First-principles data

| Compound | Space group | Method | Mean distance from Ge to its 6 nearest neighbours [Å] |
|---|---|---|---|
| monoclinic ordered Sn0.5Ge0.5Se2 | P21/c | GGA-PBEsol | 2.781 |